Relaxed structures from a DFT study of interstitial H in amorphous In-Sn oxide (In:Sn = 5:1)

They can include metastable forms and reference structures, such as a clean host or a free molecule. Learned potentials proposed many of the starting structures, and made any amorphous part.

A periodic cell (HIn50O95Sn10, charge +1), relaxed in r2SCAN:
156
Lattice="12.6309 0 0 0 12.6309 0 0 0 12.6309" pbc="T T T"
In 4.632 7.86 0.005
In 9.828 11.601 0.041
In 7.979 1.805 0.149
In 6.692 5.104 0.057
O 3.994 11.566 0.224
O 8.073 10.492 0.265
O 0.237 1.468 0.518
O 6.104 0.844 0.589
In 6.05 11.185 0.586
O 3.336 1.994 0.696
O 1.637 4.184 0.742
O 2.775 8.721 0.952
O 11.588 11.485 1.049
O 6.001 8.98 1.108
O 7.789 3.66 1.193
In 8.133 8.527 1.181
In 11.044 1.989 1.26
O 10.269 8.576 1.255
O 9.367 0.693 1.357
O 7.486 6.457 1.415
In 3.658 4.069 1.596
In 9.349 5.243 1.624
O 4.447 6.415 1.586
O 0.494 6.504 1.567
O 1.451 11.742 1.744
In 3.139 10.53 1.956
O 11.012 3.884 2.071
In 4.432 0.931 2.163
H 1.097 1.822 2.159
In 2.475 7.037 2.159
In 0.372 4.551 2.59
O 4.995 11.587 2.583
In 11.619 7.739 2.681
O 4.977 2.896 2.83
Sn 12.431 11.209 2.808
O 1.096 2.432 2.932
In 5.991 7.35 3.01
O 10.421 6.224 3.061
O 0.219 9.299 3.06
O 2.46 4.953 3.156
O 7.881 11.387 3.234
In 6.787 3.716 3.348
O 8.07 8.284 3.288
O 10.955 1.64 3.516
In 9.207 0.348 3.57
O 8.411 4.912 3.659
O 10.678 11.336 3.831
O 8.281 2.228 3.888
O 3.365 1.003 4.045
O 5.426 5.552 4.032
O 5.543 9.084 4.043
O 2.565 10.143 3.991
O 2.997 7.44 4.134
In 9.066 9.962 4.225
In 9.991 3.653 4.308
O 0.19 6.796 4.356
In 6.145 11.212 4.398
O 0.512 12.405 4.371
Sn 0.033 1.782 4.499
In 9.009 6.794 4.548
O 12.296 3.849 4.625
In 1.257 8.599 4.837
Sn 3.353 5.525 4.902
O 10.354 8.479 4.934
In 2.658 11.958 4.977
O 6.223 0.688 5.227
In 4.604 2.105 5.336
O 6.502 3.435 5.547
In 4.272 8.815 5.58
O 10.325 5.545 5.69
O 4.462 11.093 5.69
O 9.04 0.395 5.792
O 7.32 6.899 5.83
Sn 12.393 5.525 5.892
O 7.758 10.265 5.898
Sn 7.712 1.892 6.003
O 3.969 3.957 5.958
In 6.023 5.339 6.227
O 0.102 9.707 6.233
O 9.337 3.143 6.292
O 1.754 5.569 6.255
O 4.348 6.631 6.347
In 12.177 11.781 6.322
O 12.177 1.3 6.371
O 2.489 8.652 6.661
Sn 10.949 8.802 6.866
O 10.454 10.77 6.934
O 1.766 11.995 6.863
In 7.387 8.573 7.12
O 4.196 1.21 7.221
O 12.087 7.078 7.209
O 5.408 9.183 7.332
In 8.592 11.708 7.339
O 11.752 4.273 7.507
O 9.307 7.789 7.523
In 4.783 11.885 7.546
In 10.691 2.283 7.558
In 9.778 5.666 7.706
In 2.63 6.796 7.782
O 7.258 2.017 8.048
In 1.616 10.13 7.972
O 6.694 11.943 8.203
O 1.879 2.491 8.268
O 7.727 5.335 8.308
O 9.947 0.47 8.54
O 0.034 11.54 8.59
In 1.024 0.702 8.817
In 3.92 2.493 8.787
O 11.488 8.978 8.871
O 3.541 10.801 8.905
In 0.535 3.865 9.036
O 4.161 6.812 9.148
O 8.862 10.587 9.13
O 5.345 4.008 9.241
O 1.235 5.807 9.152
Sn 12.433 7.255 9.248
O 1.572 8.405 9.198
In 4.793 8.84 9.249
O 11.985 2.005 9.337
Sn 7.378 3.538 9.338
O 9.513 3.166 9.427
O 6.96 8.537 9.373
In 10.91 10.903 9.521
O 10.694 6.117 9.604
In 6.805 0.276 9.996
In 7.453 6.667 10.082
O 4.631 0.75 10.183
Sn 10.253 1.335 10.351
In 4.065 5.303 10.617
O 3.075 3.379 10.653
Sn 8.01 9.83 10.743
O 1.773 0.634 10.855
O 6.86 2.282 10.925
In 3.382 11.592 10.892
In 10.336 4.486 10.99
O 7.994 4.836 10.966
O 6.364 11.007 10.972
O 12.579 4.107 11.103
O 4.022 9.18 11.11
O 11.293 12.404 11.133
O 8.634 0.317 11.216
O 12.573 7.544 11.325
O 10.147 9.922 11.293
O 1.478 10.607 11.309
O 5.743 6.51 11.377
In 1.954 8.615 11.354
O 8.382 7.957 11.562
In 4.836 2.089 11.821
O 2.679 6.585 11.795
In 10.552 7.919 11.936
In 1.598 2.537 11.984
O 10.07 2.572 12.014
In 0.768 5.72 12.18
In 0.534 12.125 12.372
O 4.907 4.114 12.494
O 10.417 5.864 12.53

A periodic cell (HIn50O95Sn10, charge +1), relaxed in HSE06:
156
Lattice="12.6309 0 0 0 12.6309 0 0 0 12.6309" pbc="T T T"
In 9.826 11.603 0.026
In 7.99 1.806 0.147
In 6.706 5.104 0.058
O 4.023 11.509 0.209
O 8.087 10.479 0.285
O 0.234 1.464 0.534
O 6.123 0.837 0.599
In 6.067 11.173 0.603
O 3.365 1.984 0.716
O 1.652 4.178 0.744
O 2.78 8.72 0.94
O 11.581 11.463 1.028
O 6.016 8.954 1.111
In 11.039 1.998 1.246
O 7.806 3.656 1.186
In 8.158 8.512 1.173
O 10.286 8.537 1.234
O 9.376 0.696 1.347
O 7.503 6.452 1.4
In 3.675 4.075 1.594
In 9.364 5.243 1.617
O 4.434 6.432 1.565
O 0.507 6.485 1.564
O 1.424 11.719 1.745
In 3.122 10.537 1.93
O 11.036 3.891 2.047
In 2.478 7.041 2.136
In 4.466 0.949 2.192
H 1.079 1.811 2.189
In 0.386 4.523 2.58
O 4.982 11.595 2.577
In 11.64 7.717 2.654
O 5 2.913 2.801
Sn 12.397 11.203 2.8
O 1.084 2.413 2.963
In 5.984 7.385 2.967
O 2.46 4.954 3.136
O 10.41 6.239 3.054
O 0.179 9.305 3.077
In 6.809 3.701 3.326
O 8.069 8.282 3.276
O 7.846 11.396 3.264
O 10.925 1.656 3.506
In 9.187 0.344 3.564
O 8.428 4.898 3.645
O 10.624 11.325 3.762
O 8.266 2.215 3.879
O 5.43 5.595 3.982
O 2.562 10.144 3.963
O 3.394 0.995 4.061
O 2.961 7.443 4.11
O 5.546 9.081 4.063
In 9.031 9.964 4.229
In 9.983 3.644 4.307
O 0.165 6.817 4.374
In 6.119 11.225 4.405
O 0.469 12.404 4.354
Sn 12.616 1.777 4.499
In 9.013 6.792 4.535
O 12.273 3.856 4.615
In 1.244 8.611 4.829
Sn 3.31 5.547 4.879
In 2.656 11.945 4.944
O 10.3 8.498 4.974
O 6.198 0.705 5.247
In 4.594 2.108 5.371
O 6.503 3.445 5.513
In 4.271 8.811 5.583
O 10.306 5.551 5.714
O 4.46 11.092 5.707
O 8.985 0.376 5.777
O 3.97 3.981 5.88
Sn 12.369 5.531 5.89
O 7.369 6.865 5.868
O 7.765 10.261 5.926
Sn 7.705 1.9 5.993
In 5.997 5.357 6.098
O 1.733 5.579 6.237
O 0.096 9.7 6.235
O 9.358 3.1 6.254
O 4.328 6.629 6.31
O 12.162 1.303 6.364
In 12.227 11.788 6.356
O 2.488 8.645 6.646
O 1.769 11.945 6.809
Sn 10.946 8.828 6.871
O 10.489 10.804 6.973
In 7.391 8.564 7.116
O 12.05 7.079 7.211
O 4.194 1.237 7.26
O 5.412 9.132 7.33
In 8.597 11.716 7.345
O 11.77 4.266 7.497
In 4.787 11.916 7.545
In 10.691 2.305 7.564
O 9.308 7.844 7.565
In 9.77 5.746 7.716
In 2.624 6.791 7.763
O 7.266 2.079 8.011
In 1.65 10.134 7.958
O 6.692 11.99 8.213
O 1.875 2.466 8.362
O 7.776 5.354 8.376
O 9.944 0.502 8.534
O 0.075 11.55 8.613
In 0.972 0.722 8.937
In 3.92 2.464 8.861
O 11.499 8.986 8.87
O 3.56 10.815 8.903
In 0.527 3.881 9.034
O 1.224 5.819 9.114
O 4.139 6.792 9.134
Sn 12.435 7.263 9.236
O 1.568 8.417 9.184
In 4.806 8.803 9.239
O 8.863 10.632 9.152
Sn 7.382 3.545 9.343
O 5.345 3.981 9.29
O 11.962 2.03 9.356
O 9.508 3.162 9.447
O 6.966 8.533 9.386
In 10.918 10.902 9.512
O 10.716 6.117 9.6
In 6.802 0.248 10.034
In 7.458 6.663 10.103
O 4.631 0.742 10.231
Sn 10.237 1.336 10.347
In 4.08 5.297 10.617
O 3.093 3.375 10.702
Sn 8.028 9.82 10.739
O 1.773 0.627 10.914
O 6.874 2.257 10.917
In 3.388 11.572 10.898
In 10.342 4.482 10.982
O 7.981 4.824 10.985
O 6.4 10.994 10.997
O 12.586 4.129 11.095
O 4.024 9.15 11.082
O 11.295 12.405 11.108
O 8.643 0.316 11.227
O 12.579 7.535 11.312
In 1.958 8.608 11.329
O 10.144 9.916 11.284
O 1.501 10.602 11.337
O 5.739 6.506 11.379
O 8.396 7.959 11.552
O 2.672 6.58 11.772
In 4.866 2.09 11.852
In 10.562 7.91 11.92
In 1.628 2.521 12.028
O 10.08 2.566 12.005
In 0.786 5.713 12.171
In 0.527 12.114 12.386
O 4.932 4.11 12.515
O 10.393 5.86 12.509
In 4.635 7.868 12.625

A periodic cell (In50O95Sn10), relaxed in r2SCAN:
155
Lattice="12.6309 0 0 0 12.6309 0 0 0 12.6309" pbc="T T T"
In 6.684 5.062 0.115
In 4.653 7.834 0.075
In 9.874 11.562 0.098
O 0.099 1.424 0.153
In 8.132 1.783 0.249
O 4.063 11.522 0.285
O 8.109 10.46 0.355
O 6.235 0.802 0.739
O 3.414 1.929 0.72
In 6.11 11.179 0.692
O 1.702 4.137 0.762
O 2.8 8.678 1.02
O 11.647 11.406 1.07
In 8.156 8.482 1.244
O 6.016 8.952 1.19
O 7.767 3.633 1.268
O 10.291 8.539 1.307
O 9.511 0.663 1.443
In 11.27 1.938 1.456
O 7.462 6.419 1.488
In 3.687 4.062 1.626
O 4.445 6.346 1.63
O 0.503 6.408 1.642
In 9.336 5.196 1.707
O 1.484 11.71 1.767
In 3.162 10.498 2.002
O 10.969 3.855 2.157
In 2.47 6.984 2.211
In 4.391 0.924 2.3
In 0.409 4.412 2.646
In 11.641 7.679 2.732
O 4.972 11.594 2.686
O 0.774 2.309 2.774
Sn 12.467 11.165 2.844
O 4.978 2.888 2.857
O 10.387 6.218 3.131
In 6.009 7.32 3.071
O 0.244 9.25 3.086
O 2.479 4.889 3.222
O 7.869 11.364 3.283
In 6.786 3.677 3.427
O 8.077 8.254 3.352
In 9.212 0.32 3.619
O 10.897 1.629 3.703
O 8.412 4.87 3.757
O 10.682 11.29 3.83
O 8.236 2.179 3.962
O 2.574 10.119 4.038
O 5.438 5.526 4.093
O 5.544 9.061 4.092
O 3.32 1.05 4.175
O 3.001 7.407 4.176
In 9.075 9.937 4.265
In 10.007 3.607 4.382
O 0.176 6.806 4.449
O 0.514 12.338 4.427
Sn 0.084 1.768 4.514
In 6.158 11.189 4.477
In 9.015 6.764 4.635
O 12.291 3.857 4.722
In 1.264 8.58 4.888
Sn 3.357 5.502 4.958
O 10.35 8.461 5.004
In 2.656 11.933 5.024
O 6.205 0.656 5.339
In 4.601 2.081 5.499
O 6.506 3.402 5.642
In 4.285 8.787 5.635
O 4.461 11.07 5.744
O 9.025 0.342 5.839
O 10.319 5.523 5.791
O 7.315 6.888 5.899
O 7.768 10.243 5.946
O 3.997 3.963 6.044
Sn 12.397 5.5 5.969
Sn 7.73 1.859 6.076
In 6.027 5.32 6.286
O 1.766 5.559 6.308
O 0.114 9.694 6.282
O 12.22 1.282 6.407
O 9.363 3.088 6.367
O 4.355 6.625 6.394
In 12.189 11.771 6.37
O 2.501 8.639 6.713
Sn 10.968 8.779 6.92
O 1.808 11.971 6.926
O 10.471 10.751 6.992
In 7.408 8.561 7.189
O 12.096 7.06 7.28
O 4.236 1.179 7.369
O 5.425 9.174 7.386
In 8.614 11.684 7.398
In 10.759 2.283 7.637
O 11.79 4.272 7.63
O 9.32 7.775 7.587
In 4.813 11.842 7.602
In 9.8 5.648 7.807
In 2.634 6.782 7.835
In 1.627 10.11 8.033
O 7.285 1.976 8.139
O 1.908 2.451 8.238
O 6.719 11.905 8.268
O 7.73 5.305 8.379
O 9.979 0.466 8.619
O 0.051 11.516 8.623
In 1.077 0.665 8.822
O 11.521 8.967 8.919
In 3.904 2.44 8.95
O 3.579 10.768 8.967
In 0.646 3.829 9.151
O 1.247 5.811 9.197
O 4.184 6.779 9.188
O 8.863 10.546 9.174
Sn 12.438 7.233 9.32
O 1.592 8.387 9.255
In 4.806 8.807 9.301
O 12.053 1.973 9.412
Sn 7.412 3.504 9.422
O 5.359 3.933 9.387
O 6.97 8.508 9.435
O 9.553 3.158 9.495
In 10.911 10.88 9.551
O 10.662 6.165 9.709
In 6.897 0.259 10.045
In 7.456 6.638 10.152
O 4.712 0.757 10.301
Sn 10.346 1.314 10.449
O 2.838 3.51 10.581
In 4.06 5.276 10.666
O 1.904 0.575 10.829
Sn 8.029 9.804 10.81
O 6.974 2.236 11.025
O 7.995 4.812 11.037
O 6.411 11.007 11.05
In 3.444 11.565 10.951
O 12.523 4.171 11.137
In 10.357 4.46 11.073
O 11.324 12.298 11.139
O 4.054 9.143 11.169
O 8.71 0.267 11.296
O 10.14 9.867 11.334
O 1.536 10.567 11.35
O 5.741 6.478 11.444
O 12.592 7.526 11.396
In 1.979 8.578 11.404
O 8.359 7.929 11.641
O 2.696 6.569 11.858
In 5.032 1.972 11.992
In 10.55 7.869 11.983
In 1.705 2.451 12.065
O 10.11 2.543 12.104
In 0.798 5.679 12.234
In 0.563 12.067 12.371
O 4.9 4.046 12.478
O 10.368 5.845 12.61

A periodic cell (HIn50O95Sn10, charge -1), relaxed in r2SCAN:
156
Lattice="12.6309 0 0 0 12.6309 0 0 0 12.6309" pbc="T T T"
O 0.088 1.367 0.018
In 8.399 1.744 0.028
In 4.657 7.789 0.037
In 10.041 11.406 0.044
In 6.606 4.739 0.159
O 8.293 10.325 0.339
O 3.095 1.504 0.362
O 6.682 0.624 0.614
O 4.425 11.272 0.646
O 1.681 4.1 0.717
O 8.238 3.601 0.85
In 6.467 11.132 0.93
O 2.786 8.763 1.015
O 11.838 11.206 0.978
In 8.226 8.261 1.109
O 10.336 8.432 1.123
O 6.148 8.818 1.064
O 9.724 0.616 1.339
O 7.446 6.277 1.373
In 11.441 1.853 1.559
In 3.72 4.205 1.553
In 9.422 5.149 1.568
O 0.481 6.423 1.568
O 4.321 6.36 1.558
O 5.678 3.485 1.826
O 1.554 11.853 1.939
O 11.094 3.81 2.096
In 2.396 7.068 2.165
In 3.421 10.391 2.308
In 2.635 1.106 2.359
In 0.455 4.415 2.596
In 11.623 7.691 2.635
O 0.726 2.119 2.699
H 3.525 2.654 2.785
In 5.94 7.381 2.908
Sn 12.352 11.143 2.868
O 10.362 6.243 3.041
O 0.207 9.264 3.099
O 7.395 11.522 3.065
O 2.447 4.957 3.186
O 7.958 8.236 3.241
O 4.016 12.344 3.259
In 9.085 0.376 3.455
O 5.024 9.18 3.525
O 10.336 11.236 3.527
In 6.647 3.838 3.577
O 8.479 4.811 3.553
O 10.925 1.566 3.752
O 8.055 2.162 3.83
O 5.353 5.631 3.981
O 2.885 7.466 4.13
In 8.735 9.951 4.181
O 2.505 10.11 4.241
In 9.985 3.54 4.284
O 0.087 6.803 4.395
O 0.318 12.237 4.443
In 5.934 12.316 4.356
Sn 0.191 1.755 4.64
O 12.379 3.82 4.64
In 8.969 6.694 4.56
O 2.255 1.49 4.902
Sn 3.419 5.619 4.868
In 1.194 8.541 4.938
O 10.177 8.502 4.918
In 2.684 12.007 5.005
O 5.603 1.548 5.251
In 4.272 9.012 5.444
O 8.056 0.152 5.557
O 7.026 3.96 5.662
O 7.242 7.036 5.748
O 4.627 11.308 5.665
O 10.247 5.407 5.801
Sn 12.385 5.484 5.909
Sn 7.519 2.07 5.998
O 4.227 4.191 6.034
O 7.817 10.179 6.007
O 9.506 2.612 6.086
O 1.802 5.594 6.189
O 0.027 9.679 6.231
In 3.732 2.247 6.257
O 4.373 6.839 6.264
In 12.2 11.735 6.414
O 12.265 1.238 6.521
In 6.012 5.504 6.515
O 2.529 8.737 6.719
Sn 10.88 8.774 6.799
O 10.417 10.82 6.944
O 1.883 11.942 6.919
O 12.081 7.079 7.168
In 7.398 8.556 7.186
O 5.391 9.307 7.281
In 8.549 11.738 7.332
O 11.967 4.251 7.518
In 10.773 2.418 7.642
O 9.303 7.732 7.578
In 2.693 6.829 7.698
In 4.913 11.644 7.665
O 4.215 0.962 7.801
In 9.689 5.642 7.85
O 2.12 2.571 7.868
O 7.3 2.101 7.994
In 1.687 10.169 8.094
O 7.399 5.465 8.298
O 6.768 12.025 8.359
In 1.166 0.771 8.464
O 9.97 0.553 8.566
O 0.07 11.56 8.572
O 11.561 8.985 8.762
O 9.528 3.758 8.975
In 0.852 3.887 8.979
O 1.308 5.915 9.027
O 4.272 6.719 9.055
O 8.85 10.503 9.083
O 3.669 10.697 9.059
Sn 12.501 7.291 9.211
In 4.748 8.754 9.187
O 12.142 2.015 9.302
Sn 7.304 3.546 9.34
O 1.637 8.483 9.3
O 5.241 3.771 9.361
O 6.895 8.502 9.382
In 10.909 10.811 9.428
In 3.819 2.105 9.489
O 10.729 6.315 9.697
In 6.966 0.205 10.218
In 7.264 6.608 10.173
O 2.596 3.701 10.35
O 2.071 0.96 10.358
Sn 10.65 1.089 10.394
In 4.044 5.225 10.567
O 4.86 0.592 10.741
Sn 8.062 9.748 10.744
O 7.149 2.182 10.895
In 10.384 4.465 10.871
O 7.935 4.789 10.919
O 12.581 4.2 10.976
O 4.121 9.078 11.135
O 6.457 10.921 11.105
O 11.564 12.091 11.071
O 8.953 0.088 11.24
O 10.177 9.776 11.196
In 3.958 11.306 11.193
O 0.031 7.589 11.316
In 1.992 8.639 11.442
O 1.904 10.731 11.447
O 5.672 6.324 11.507
O 8.367 7.863 11.516
O 10.224 2.515 11.689
In 1.592 2.543 11.828
O 2.679 6.591 11.787
In 10.571 7.75 11.771
O 4.692 3.848 12.198
In 0.776 5.692 12.165
In 0.753 12.065 12.411
O 10.524 5.764 12.485
In 5.113 1.761 12.567

A periodic cell (HIn50O95Sn10, charge -1), relaxed in HSE06:
156
Lattice="12.6309 0 0 0 12.6309 0 0 0 12.6309" pbc="T T T"
O 0.109 1.359 0.041
In 8.4 1.756 0.006
In 4.658 7.795 0.037
In 10.02 11.419 0.04
In 6.617 4.746 0.168
O 3.105 1.469 0.35
O 8.301 10.32 0.378
O 6.675 0.634 0.579
O 1.707 4.084 0.71
O 4.447 11.233 0.656
O 8.247 3.602 0.837
In 6.483 11.141 0.925
O 2.79 8.756 1.025
O 11.798 11.23 1.003
In 8.245 8.253 1.115
O 10.352 8.399 1.096
O 6.156 8.786 1.077
O 9.718 0.644 1.339
O 7.476 6.272 1.374
O 4.319 6.361 1.549
In 11.444 1.854 1.566
In 3.739 4.204 1.551
In 9.442 5.136 1.56
O 0.515 6.399 1.563
O 5.694 3.552 1.852
O 1.525 11.843 1.948
O 11.135 3.817 2.075
In 2.417 7.059 2.165
In 2.625 1.088 2.34
In 3.42 10.377 2.318
In 0.493 4.382 2.591
In 11.659 7.663 2.585
O 0.732 2.105 2.716
H 3.534 2.625 2.757
In 5.946 7.407 2.901
Sn 12.321 11.139 2.884
O 10.346 6.28 3.01
O 0.162 9.267 3.114
O 7.365 11.549 3.083
O 2.47 4.945 3.184
O 7.961 8.257 3.244
O 3.983 12.331 3.265
In 9.074 0.387 3.461
O 4.996 9.169 3.542
O 10.306 11.245 3.53
In 6.685 3.875 3.568
O 8.53 4.801 3.562
O 10.927 1.58 3.748
O 8.05 2.161 3.839
O 5.369 5.681 3.991
O 2.857 7.457 4.13
In 8.729 9.958 4.203
O 2.486 10.106 4.242
In 10.009 3.536 4.297
In 5.896 12.316 4.35
O 0.068 6.811 4.405
O 0.284 12.231 4.448
Sn 0.187 1.749 4.648
O 12.382 3.82 4.637
In 8.998 6.706 4.552
O 2.241 1.47 4.924
Sn 3.421 5.626 4.862
In 1.174 8.54 4.939
O 10.145 8.517 4.965
In 2.663 11.994 5.012
O 5.613 1.512 5.277
In 4.255 9.011 5.456
O 8.107 0.169 5.577
O 7 3.947 5.637
O 4.609 11.309 5.678
O 10.259 5.43 5.821
O 7.288 7.025 5.759
Sn 12.388 5.49 5.915
Sn 7.53 2.072 5.981
O 4.22 4.179 5.989
O 7.822 10.189 6.026
O 9.508 2.646 6.09
In 3.736 2.244 6.244
O 1.804 5.608 6.176
O 0.02 9.676 6.239
O 4.373 6.825 6.268
In 12.196 11.729 6.43
O 12.251 1.231 6.515
In 6.024 5.512 6.468
O 2.521 8.728 6.722
Sn 10.878 8.775 6.819
O 1.863 11.936 6.921
O 10.424 10.818 6.974
O 12.081 7.084 7.175
In 7.399 8.554 7.174
O 5.393 9.287 7.275
In 8.557 11.746 7.342
O 12.009 4.235 7.502
In 10.773 2.443 7.641
O 9.297 7.753 7.611
In 2.696 6.823 7.689
In 4.916 11.662 7.67
O 4.202 0.967 7.789
O 2.12 2.571 7.879
In 9.659 5.67 7.852
O 7.295 2.148 7.962
In 1.692 10.17 8.09
O 7.368 5.469 8.296
O 6.768 12.04 8.361
In 1.147 0.781 8.46
O 9.951 0.595 8.562
O 0.071 11.56 8.583
O 11.554 8.975 8.774
O 9.53 3.803 8.962
In 0.865 3.893 8.98
O 1.307 5.923 9.009
O 4.241 6.736 9.073
O 8.861 10.548 9.115
O 3.683 10.691 9.055
Sn 12.505 7.29 9.21
In 4.755 8.755 9.184
O 12.132 2.016 9.297
Sn 7.283 3.55 9.332
O 1.614 8.506 9.309
O 5.224 3.753 9.377
O 6.898 8.5 9.38
In 10.922 10.793 9.445
In 3.802 2.103 9.47
O 10.742 6.319 9.689
In 6.97 0.179 10.231
In 7.245 6.606 10.177
O 2.075 0.986 10.33
Sn 10.643 1.081 10.377
O 2.6 3.708 10.365
In 4.056 5.216 10.569
O 4.852 0.56 10.728
Sn 8.076 9.732 10.737
In 10.414 4.461 10.846
O 7.157 2.159 10.86
O 7.883 4.78 10.902
O 12.595 4.214 10.969
O 4.12 9.079 11.132
O 6.496 10.905 11.12
O 11.554 12.094 11.072
O 10.167 9.769 11.207
In 3.947 11.294 11.209
O 8.958 0.092 11.25
O 0.036 7.571 11.316
In 1.995 8.635 11.43
O 5.66 6.324 11.514
O 8.363 7.863 11.506
O 1.904 10.732 11.489
O 10.217 2.515 11.643
In 1.609 2.521 11.828
O 2.684 6.598 11.779
In 10.57 7.731 11.754
O 4.717 3.828 12.211
In 0.815 5.68 12.155
In 0.723 12.041 12.446
In 5.106 1.746 12.519
O 10.481 5.751 12.454

A periodic cell (HIn50O95Sn10, charge +1), relaxed in r2SCAN:
156
Lattice="12.6309 0 0 0 12.6309 0 0 0 12.6309" pbc="T T T"
O 0.119 1.356 0.002
In 4.675 7.864 0.004
In 8.427 1.772 0.056
In 10.057 11.429 0.059
In 5.108 1.766 0.238
O 8.316 10.339 0.323
O 3.071 1.518 0.492
O 6.749 0.615 0.641
O 4.415 11.312 0.62
O 1.856 4.023 0.665
In 6.467 11.136 0.839
O 7.921 3.552 1.032
O 2.777 8.8 0.967
O 11.842 11.16 1.006
In 8.17 8.288 1.068
O 6.141 8.873 1.056
O 10.26 8.424 1.18
O 9.781 0.644 1.344
O 7.427 6.285 1.326
H 1.452 3.543 1.417
O 0.471 6.472 1.479
O 4.315 6.479 1.533
In 11.527 1.869 1.58
In 9.343 5.112 1.57
In 3.878 4.395 1.694
O 1.576 11.796 1.941
O 10.995 3.772 2.129
In 2.345 7.128 2.118
O 5.012 2.772 2.331
In 3.456 10.38 2.283
In 2.649 1.032 2.43
O 0.824 2.127 2.656
In 12.546 5.045 2.925
In 5.95 7.314 2.922
In 11.307 7.957 2.901
Sn 12.399 11.138 2.887
O 10.517 6.119 3.031
O 2.355 4.894 3.144
O 0.231 9.237 3.116
O 7.439 11.487 3.07
O 7.992 8.15 3.226
O 4.052 12.325 3.257
In 9.147 0.319 3.441
In 6.607 3.637 3.465
O 8.431 4.791 3.517
O 5.047 9.107 3.519
O 10.369 11.166 3.523
O 10.993 1.528 3.748
O 5.258 5.424 3.726
O 8.109 2.112 3.797
O 2.842 7.408 4.092
In 8.677 9.932 4.147
O 2.552 10.075 4.224
In 9.918 3.448 4.276
O 0.065 6.705 4.39
O 0.388 12.247 4.439
In 5.985 12.297 4.354
Sn 0.257 1.786 4.598
In 8.941 6.597 4.582
O 12.323 3.815 4.695
O 2.361 1.498 4.789
Sn 3.374 5.54 4.812
O 10.209 8.448 4.812
In 1.226 8.508 4.936
In 2.728 11.969 5.01
O 5.634 1.501 5.277
In 4.286 8.978 5.427
O 8.079 0.133 5.564
O 7.017 3.913 5.569
O 7.166 6.985 5.665
O 4.672 11.286 5.656
O 10.244 5.376 5.809
Sn 7.525 2.044 6.019
O 4.222 4.161 6.024
Sn 12.386 5.443 6.013
O 7.847 10.144 6.004
O 9.506 2.589 6.114
O 1.8 5.554 6.186
O 4.382 6.774 6.157
O 0.029 9.666 6.166
In 3.779 2.208 6.27
In 12.236 11.747 6.4
O 12.343 1.262 6.494
In 6.004 5.42 6.497
O 2.541 8.708 6.709
Sn 10.887 8.792 6.765
O 10.438 10.823 6.862
O 1.918 11.945 6.904
O 12.102 7.095 7.148
In 7.369 8.505 7.124
O 5.383 9.27 7.257
In 8.585 11.718 7.342
O 9.301 7.704 7.442
In 10.825 2.38 7.638
O 11.967 4.239 7.593
In 2.729 6.797 7.664
In 4.983 11.64 7.65
O 4.25 0.948 7.837
O 2.166 2.567 7.887
In 9.704 5.622 7.85
O 7.233 2.119 7.988
In 1.739 10.171 8.089
O 7.426 5.458 8.253
O 6.817 12.021 8.402
In 1.228 0.76 8.474
O 10.015 0.568 8.577
O 0.11 11.553 8.553
O 11.545 8.976 8.728
O 9.549 3.734 8.973
In 0.909 3.875 9.002
O 1.325 5.912 9.011
O 4.299 6.725 9.016
O 3.703 10.726 9.041
O 8.944 10.515 9.085
Sn 12.514 7.302 9.199
In 4.769 8.773 9.187
O 12.203 2.003 9.339
Sn 7.374 3.549 9.331
O 1.635 8.49 9.295
O 6.933 8.552 9.328
In 3.941 2.106 9.53
O 5.307 3.811 9.463
In 10.986 10.801 9.471
O 10.746 6.302 9.669
In 7.305 6.664 10.079
In 6.977 0.244 10.265
O 2.193 0.894 10.354
Sn 10.664 1.108 10.42
O 2.68 3.677 10.399
In 4.059 5.263 10.571
Sn 8.115 9.78 10.727
In 10.445 4.475 10.844
O 4.916 0.678 10.882
O 7.291 2.222 10.875
O 8.015 4.863 10.871
O 0.004 4.185 11.008
O 4.106 9.119 11.109
O 6.492 10.931 11.101
O 11.589 12.106 11.087
O 10.233 9.766 11.23
In 3.908 11.397 11.164
O 8.986 0.101 11.262
O 0.024 7.578 11.304
O 5.689 6.407 11.422
In 1.988 8.653 11.426
O 1.882 10.744 11.407
O 8.381 7.88 11.488
O 10.238 2.555 11.727
In 1.652 2.435 11.767
O 2.688 6.572 11.782
In 10.587 7.748 11.838
In 0.791 5.697 12.156
O 4.848 3.907 12.439
In 0.737 12.017 12.45
O 10.448 5.738 12.501
In 6.711 4.865 12.568
